Calculated properties

Crystal & Case & Theory & Remark & Result \\
\hline
amorphous InGaZnO4 & Ga atom (bonded to 4 O; 3.39 Å from the defect) at an O vacancy holding one H (charge -1; as H on metal; the missing O was bonded to 2 In and 2 Zn; nearest metals Zn at 1.6 Å, Zn at 2.2 Å, In at 2.3 Å, In at 2.6 Å and Zn at 3.1 Å) & r2SCAN & not checked against measurements; a learned potential made the glass; it may ionize in a larger cell; metals trap two of the electrons, and in HSE06 such forms are almost never as stable as charge +1; includes a lasting rearrangement of the glass; without the cell's charged background, about 0.2 eV higher per unit of positive charge; with the core hole its sign may differ & initial-state Ga 1s binding-energy shift (relative to its element's mean in the defect-free film) 0.07 eV; initial-state Ga 1s binding-energy shift (relative to the same atom without the defect) 0.14 eV \\
Al/Ta co-substituted Pca2₁ ZrO2 (Al on 6.25% of cation sites, Ta on 6.25% of cation sites) & (001) film with ε_xx = ε_yy = 0% in the film plane, one quasirandom Zr28Al2Ta2O64 supercell, monodomain, index 1 for the long axis, index 3 for the polarization direction relative to fluorite & PBEsol & not checked against measurements & elastic constant C11 320 GPa; elastic constant C22 366 GPa; elastic constant C33 369 GPa; elastic constant C23 126 GPa; elastic constant C13 98 GPa; elastic constant C12 123 GPa \\
isolated neutral Sc–Xe atom pair & ΔE = E_pair − ΣE_atom, lowest electronic state identified & scalar-relativistic ωB97M-V & not checked against measurements & interaction energy (0.6 Å apart) 1074.3 eV; interaction energy (0.7 Å apart) 643.2 eV; interaction energy (0.8 Å apart) 413.9 eV; interaction energy (0.9 Å apart) 279.9 eV; interaction energy (1 Å apart) 193.3 eV; interaction energy (1.1 Å apart) 132.6 eV \\
self-trapped holes (a peroxide at charge +2) in amorphous In-Zn oxide (In:Zn = 1:3) & on atoms within a few Å of an O site at the top of the valence band, originally bonded to Zn at 1.96 Å, Zn at 2.03 Å, In at 2.17 Å, In at 2.18 Å & r2SCAN & a learned potential made the glass; not checked against measurements, and a related check on crystals missed; one site in one model; the holes would rather be in the valence band & transition level below conduction band (+2/0) 1.04 eV; transition level above valence band (+2/0) -0.10 eV \\
substrate-free ZrO2 film with a thickness of 6 cation layers, cut parallel to the (010) plane of the polar Pca21 crystal & 27 Å² surface cell with 1 O chemisorbed on each side in a peroxide configuration, polar along [001] & r2SCAN+rVV10 & not checked against measurements & mean cation Bader charge in cation layer 1 (counted from the surface, mean of both faces) 2.62 e; mean cation Bader charge in cation layer 2 (counted from the surface, mean of both faces) 2.67 e; mean cation Bader charge in cation layer 3 (counted from the surface, mean of both faces) 2.68 e \\
perovskite polymorph of SrSnO3 & (001) film, -1% epitaxial strain, P21/m phase, pseudocubic a ≤ b, monodomain, at constant strain and T = 0 K & LDA & not checked against measurements & mean static permittivity 15.5; static permittivity normal to the film 16.1; static permittivity along a 14.6; static permittivity along b 15.8; static permittivity along c 16.2 \\
splitting of surface-bound SiN into adsorbed nitrogen and silicon atoms on Ir(211) & - & rev-vdW-DF2 & this method missed its lab check & activation barrier from the adsorbed reactant 0.76 eV \\
Al0.67Sc0.33N (wurtzite), Zn content 2.08% and Si content 2.08% of cation sites & stress-free, Al30Sc16SiZnN48 SQS supercell, one configuration & r2SCAN+rVV10 & - & static permittivity perpendicular to c (at fixed strain) 9.49; static permittivity along c (at fixed strain) 13.22 \\
Cu in place of one Ir atom 3.5 Å below the Si-terminated IrSi(011) surface & axes b < a < c & rev-vdW-DF2 & this method missed its lab check on pure metals & substitution energy (Cu taken from solid Cu, Ir returned to solid Ir) 0.67 eV \\
C2H5* dissociation into C2H4* and H* on the Si-terminated C49-TiSi2(021) surface (a < c < b) & - & optB88-vdW//rev-vdW-DF2 & the same calculation in rev-vdW-DF2 missed its lab check & activation barrier from the adsorbed reactant 1.63 eV \\
fluorinated monoclinic HfO2(-111) surface at a F coverage of 18.3 nm⁻² & reaction Hf* + 4 F* + 2 NH3(g) → Hf vacancy + HfF2(NH2)2(g) + 2 HF(g) at a top Hf atom (originally bonded to already come out onto the surface, 6.3 Å from its site, and has 6 F), reconstructed surface, 1.31 nm² cell & ωB97M-V//r2SCAN+rVV10 & r2SCAN+rVV10 missed its lab check on which materials etch; the surface has many rebuilt forms, and lower ones may exist; the surface is metastable, as it has a lower form & overall reaction energy per atom removed 5.26 eV \\
GeBr⁻ formation by electron attachment to gas-phase GeHBr with loss of a neutral hydrogen atom & - & PBE0-D3(BJ)//ωB97X-D3(BJ) & not checked against measurements & thermochemical threshold energy at 0 K 1.25 eV \\
dissociative ionization of gaseous GeH2FCl into GeHFCl + H⁺ + 2 e⁻ by electron impact & - & B2GP-PLYP-D3(BJ)//ωB97X-D3(BJ) & not checked against measurements & thermochemical threshold energy at 0 K 17.00 eV \\
V_O–2F complex near the interface of a-HfO2 on a-In2O3 & depth in a-In2O3 = 2.4 Å, relative to interface 1 & r2SCAN & one site in one model; a lower structure may be missing; not checked against measurements & binding energy (positive if bound) relative to 2 separate atoms of interstitial F 5.8 Å into the amorphous In2O3 (Fermi level at the VBM of amorphous In2O3) -0.24 eV; binding energy (positive if bound) relative to 2 separate atoms of interstitial F 5.8 Å into the amorphous In2O3 (Fermi level at mid-gap of amorphous In2O3) 1.63 eV; binding energy (positive if bound) relative to 2 separate atoms of interstitial F 5.8 Å into the amorphous In2O3 (Fermi level at the CBM of amorphous In2O3) 1.63 eV \\
*Mo(CO)3 → *Mo(CO)2 + *CO on the Si-terminated (110) facet of Mo3Si & - & harmonic transition-state theory on r2SCAN+rVV10//rev-vdW-DF2 & the same calculation in rev-vdW-DF2 missed its lab check on barriers; an earlier saddle may be higher & log10 of the forward rate constant in s⁻¹ (200 °C) 6.8; log10 of the forward rate constant in s⁻¹ (300 °C) 7.8; log10 of the forward rate constant in s⁻¹ (400 °C) 8.5; log10 of the backward rate constant in s⁻¹ (300 °C, per site at unit coverages) 10.2 \\
an O vacancy in amorphous In-Ga-Zn oxide (In:Ga:Zn = 2:1:2) & mean over samples & HSE06 (relaxed in HSE06) + transition-state theory with r2SCAN prefactors & a learned potential made the glass; not checked against measurements & log10 of the defect's diffusivity in cm²/s (charge +2, at 100 °C) -20.5; log10 of the defect's diffusivity in cm²/s (charge +2, at 200 °C) -16.5; log10 of the defect's diffusivity in cm²/s (charge +2, at 300 °C) -14.0; log10 of the defect's diffusivity in cm²/s (charge +2, at 400 °C) -12.2 \\